Calculated properties

amorphous InGaZnO4 with 6.9 OH groups/nm², surface Ga atom (bonded to 4 O, and to N of the adsorbate; 0.8 Å below the adsorbate-free surface's top heavy atom) beside reacted Sn(NMe2)4 (turned into C8H25N4Sn (with H from the slab, on Ga and O)), 0.86 nm⁻² coverage by r2SCAN ΔSCF on r2SCAN+rVV10 geometries (remark: its lab check passed, but had no case like this; one small patch, and a learned potential made the glass; the surface is metastable, as it has a lower form; other products may be lower) => ΔE_B(Ga 2p3/2) relative to the substrate line 0.34 eV, Ga 2p3/2 XPS shift due to initial-state effects, measured from the substrate's own peak 0.11 eV, ΔBE_final(Ga 2p3/2) vs. substrate peak 0.23 eV